DFT results

Crystal & System & Method & Mean length of its N-Si bonds to the surface (before the kick) [Å] & N-H bond length within the group (before the kick) [Å] & Summed Bader atomic charges of the moiety before the momentum kick [e] & Atoms-in-molecules (AIM) charge on the kicked N before the impulse [e] & Mean partial charge from Bader analysis on the silicon attached to it before momentum transfer [e] \\
\hline
β-Si3N4(0001) with 6.0 Cl and 6.0 NH per nm² & recoil ejection of NH from the surface, kick along the outward normal to the group NH as a whole, which has 2 N-Si bonds to the surface and whose N lies 1.88 Å below the highest atom, 1.50 nm² cell at 0 K & DFT (r2SCAN) & 1.69 & 1.01 & -1.53 & -2.01 & 3.06 \\